{"compound": "PtHfS2Se2", "space_group": "P3m1", "system": "neutral interstitial Li (Li_i), 24-atom simulation cell", "method": "HSE06+D3(BJ)", "theoretical widest gap in the density of states around EF [eV]": 1.226, "theoretical electronic gap between occupied and empty levels [eV]": 0.000}
{"compound": "calcium silicon nitride", "space_group": "I-42d", "system": "neutral missing Si atom (v_Si), 64-atom simulation cell", "method": "PBEsol", "total magnetic moment per cell [μ_B]": 2, "largest atomic spin magnetic moment [μ_B]": 0.293}
{"compound": "Cu3AsS4", "space_group": "I-42m", "system": "Te replacing As (Te_As), sublattice concentration 1/5", "method": "LDA", "remark": "doubtful: it includes the strain energy of another functional's geometry", "ΔE_sub [eV]": 1.25}
{"compound": "MgGe2I6", "space_group": "C2/m", "method": "r²SCAN+rVV10", "conduction-band effective mass [m_e]": 0.48}
{"compound": "Cu2BaO4", "space_group": "I41/a", "system": "S replacing O (S_O), sublattice concentration 1/16", "method": "MS0", "remark": "doubtful: it includes the strain energy of another functional's geometry", "ΔE_sub [eV]": 2.14}
{"compound": "InSnI3", "space_group": "C2/m", "system": "(001) surface, 11.6 Å film", "method": "HISS+SOC", "conduction band minimum below the vacuum level [eV]": 3.65}
{"compound": "YSc2Hf3C3N3", "space_group": "Cm", "method": "TM", "remark": "doubtful: it includes the strain energy of another functional's geometry", "mixing energy relative to YSc2Hf3N6 and YSc2Hf3C6 in the C2/m structure [meV/atom]": -101.6}
{"compound": "AgPdZrMg", "space_group": "F-43m", "system": "neutral missing Mg atom (v_Mg), 32 atoms per supercell, pure elements as reference", "method": "PET-OMat-S (machine-learned potential)", "formation energy [eV]": 2.13}